InScZnO4 [R3m] (+2% biaxial strain in the (0001) plane) was studied in PBEsol, where its hole eff. mass (directional harmonic avg.) equals 0.677 m_e.